Computed values

According to HSE06, a Si vacancy near the interface of SiO2 on the polar faces of 4H-SiC (model 4) (3.8 Å into the 4H-SiC from interface 2, the C face, (000-1), of 4H-SiC against SiO2, at a site bonded to 4 C) (remark: one site in one model; the defect moves or rebonds away from this site; this method missed its lab check) has a C-13 isotropic hyperfine constant (A_iso) on the maximum-spin atom, charge state 0 of 62.5 MHz.